CrCdSTe in No. 156
functional: PBEsol
formation energy: -0.2 eV per atom

Pb2ZrNbO6 in P4/mmm
functional: LDA
remark: doubtful: it includes the strain energy of another functional's geometry
formation energy: -2.5 eV per atom

SeSi3O8 in C2
functional: PBEsol
formation energy: -2.2 eV per atom

CuNi2Sn in Fm-3m
functional: SevenNet-l3i5 (machine-learned potential)
formation energy: -0.2 eV per atom

CrMnS2 in Imm2
functional: PBE
formation energy: -0.5 eV per atom

wurtzite cadmium telluride in No. 186, initial space group Cmc21
functional: r2SCAN
formation energy: -0.6 eV per atom
expt.: CdTe (F-43m): formation enthalpy = -92.5 kJ/mol (single crystal, 298 K)

sillimanite (Al2SiO5) in Pnma
functional: PBE
formation energy: -2.9 eV per atom
expt.: formation enthalpy = -2587.8 kJ/mol (sillimanite, 298 K)

Na2LiS3 in No. 38
functional: RPBE
remark: doubtful: it includes the strain energy of another functional's geometry
formation energy: -0.8 eV per atom

Li4RuCo3O8 in R-3m
functional: PBE+U
formation energy: -1.7 eV per atom

Co3Ni5B4 in No. 38
functional: PBEsol
remark: doubtful: it includes the strain energy of another functional's geometry
formation energy: -0.3 eV per atom

NbRuCoAl in No. 99
functional: PBE
remark: doubtful: it includes the strain energy of another functional's geometry
formation energy: -0.4 eV per atom

In5Sc3N8 in No. 111
functional: PBEsol
formation energy: -0.7 eV per atom

W2GeSiO8 in No. 35
functional: PBE
formation energy: -1.8 eV per atom

Sr2OCl2 in No. 65
functional: SevenNet-0+D3(BJ) (machine-learned potential)
formation energy: -2.7 eV per atom

Sr5CaSnGeO2 in No. 38
functional: r2SCAN
formation energy: -1.7 eV per atom

Cd4MgZnSe2Te4 in No. 156
functional: PBEsol
formation energy: -0.5 eV per atom